According to r2SCAN meta-GGA, Ti/RhAl(110), CsCl-type substrate, one adsorbed Ti atom per cell (100 Å² surface cell) has a mean Al-Ti bond length between added atoms and the substrate of 2.79 Å and a mean Rh-Ti bond length between added atoms and the substrate of 2.31 Å.